First-principles data

With HSE06, we obtain for the (11-20) In$_{2}$Ga$_{2}$N$_{3}$As surface (space group #156) (3.5 Å thick) a calculated E$_{gap}$ of 2.6 eV. With HSE06, we obtain for the (110) CaPtP surface (space group #26) (3.8 Å thick) a calculated E$_{gap}$ of 0.9 eV. With HSE06, we obtain for Mg$_{3}$ZnC$_{4}$N$_{8}$ (space group #166) a calculated E$_{gap}$ of 3.9 eV. With PBEsol, we obtain for the (100) RbKCaH$_{4}$ surface (space group #107) (8.8 Å thick) a calculated E$_{gap}$ of 3.1 eV. Calculations on the (010) Ca$_{3}$Zn surface (space group #62) (14.9 Å thick) with HSE06 yield a calculated E$_{gap}$ of 0.0 eV. Calculations on InSb3S6 (space group Cmc21) with HSE06+D3 yield a calculated E$_{gap}$ of 2.1 eV. Calculations on the (100) BaCa$_{2}$Au$_{2}$ surface (space group #139) (9.6 Å thick) with HSE06 yield a calculated E$_{gap}$ of 0.0 eV. With HSE06, we obtain for Fe$_{8}$Co$_{2}$Si (space group #12) a calculated E$_{gap}$ of 0.0 eV. Calculations on the (110) Sc$_{5}$Ru$_{4}$Rh surface (space group #123) (9.0 Å thick) with HSE06 yield a calculated E$_{gap}$ of 0.0 eV. Calculations on a sheet of AgHS (space group Aem2) (4 layers) with rVV10 yield a calculated E$_{gap}$ of 1.8 eV. Calculations on CaMgIn (space group #189) with r²SCAN-L yield a calculated E$_{gap}$ of 0.0 eV. With SOGGA, we obtain for Li$_{2}$NbF$_{6}$ (space group #162) a calculated E$_{gap}$ of 0.0 eV.